First-principles data

orthorhombic Ga2SrY [Amm2] was studied in optB88-vdW (remark: doubtful: the average over energy may be far from the value at the Fermi level itself, and can even change the other way), where its density of states N(E) averaged over approximately EF ± 0.2 eV equals 0.697 states/eV per atom.
Within DFT (r2SCAN), SrZn2Al2 [P4/mmm] is found to have a density of states N(E) averaged over approximately EF ± 0.2 eV of 0.281 states/eV per atom, a directionally averaged bare plasma frequency of 5.834 eV, an in-plane Drude plasma frequency of 6.194 eV, an intraband plasma energy for polarisation parallel to the c axis of 5.039 eV, a (ρλ)_avg over directions of 14.28 10⁻¹⁶ Ω m² and a (ρλ)_ab of 12.71 10⁻¹⁶ Ω m².
Within mBEEF, tetragonal SRO [I4/mcm] (+1% uniaxial strain along [001]) is found to have a density of states N(E) averaged over approximately EF ± 0.2 eV of 0.245 states/eV per atom, a spin polarization near the Fermi level of -96.43 %, a maximum spin magnetic moment on a single atom of 1.406 μ_B, an elastic strain energy of 0.699 meV/atom and a uniaxial stress (tension positive) of 2.258 GPa. Experiment gives unstrained SrRuO3 (perovskite, Pnma) an ordered moment of 1.4 μB (for Ru, neutron diffraction).
Within DFT (r2SCAN), monoclinic CNTa4 [C2/m] is found to have a density of states N(E) averaged over approximately EF ± 0.2 eV of 0.381 states/eV per atom.
Within LAK, V5Mo2 [I4/mmm] (on the lattice of Ta5Mo2) is found to have a density of states N(E) averaged over approximately EF ± 0.2 eV of 1.630 states/eV per atom.
YNiHgSi2 [I-4m2] was studied in DFT (r2SCAN), where its density of states N(E) averaged over approximately EF ± 0.2 eV equals 0.234 states/eV per atom.
Within optB86b-vdW, BaOs2O6 [P-31m] is found to have a density of states N(E) averaged over approximately EF ± 0.2 eV of 0.565 states/eV per atom.
Within MS-B86bl, tetragonal BaCuInSi2 [I-4m2] (on the lattice of BaCuAlSi2) is found to have a density of states N(E) averaged over approximately EF ± 0.2 eV of 0.193 states/eV per atom.
RhIn2 [Fm-3m] was studied in PBEsol+SOC, where its density of states N(E) averaged over approximately EF ± 0.2 eV equals 0.528 states/eV per atom and its avg. Fermi velocity vF equals 8.179 10⁵ m/s.
Within OFR2, tetragonal CuIr2Ta [I4/mmm] is found to have a density of states N(E) averaged over approximately EF ± 0.2 eV of 0.522 states/eV per atom and an avg. Fermi velocity vF of 5.399 10⁵ m/s.
tetragonal Fe2P2Y [I4/mmm] was studied in HSE12s, where its density of states N(E) averaged over approximately EF ± 0.2 eV equals 0.227 states/eV per atom.
Within HISS, Heusler Ag2InLi is found to have a density of states N(E) averaged over approximately EF ± 0.2 eV of 0.239 states/eV per atom and an avg. Fermi velocity vF of 14.62 10⁵ m/s.
orthorhombic Cu2Ir [Immm] was studied in DFT (r2SCAN), where its density of states N(E) averaged over approximately EF ± 0.2 eV equals 0.610 states/eV per atom, its avg. Fermi velocity vF equals 5.138 10⁵ m/s, its directionally averaged bare plasma frequency equals 6.296 eV and its (ρλ)_avg over directions equals 7.785 10⁻¹⁶ Ω m².
trigonal Ga2Ni2Sn [P-3m1] (-4.5% biaxial strain in the (0001) plane, other dimensions held) was studied in hybrid DFT (HSE06), where its density of states N(E) averaged over approximately EF ± 0.2 eV equals 0.180 states/eV per atom, its elastic strain energy equals 61.83 meV/atom and its average in-plane stress (tensile positive) equals -16.64 GPa.
Within rVV10, 1T-niobium ditelluride (at 0.5 GPa) is found to have a density of states N(E) averaged over approximately EF ± 0.2 eV of 0.717 states/eV per atom and an avg. Fermi velocity vF of 4.116 10⁵ m/s.
rhombohedral PtSr2Zn [R3m] was studied in DFT (PBEsol), where its density of states N(E) averaged over approximately EF ± 0.2 eV equals 0.588 states/eV per atom, its avg. Fermi velocity vF equals 4.842 10⁵ m/s, its Hill shear modulus equals 10.54 GPa, its aggregate Young's modulus Y (VRH) equals 27.98 GPa, its elastic modulus C11 equals 66.73 GPa and its elastic modulus C12 equals 36.58 GPa.